r²SCAN+rVV10 predicts that Ge2In2O5 (P-3m1) has a volume per atom of 13.3 Å3/atom.
WC gives BaNaSi4 (P2/m) a ΔHf of -0.23 eV atom⁻¹.
PBE+U gives Ta4Eu5O15 (P-3m1) a volume per atom of 13.7 Å3/atom.
PBEsol gives VCrCN (Cm) (remark: not the ground state) a D(E) averaged from about 0.4 eV below to about 0.4 eV above EF of 0.831 states/eV per atom and a largest atomic spin magnetic moment of 1.303 μB.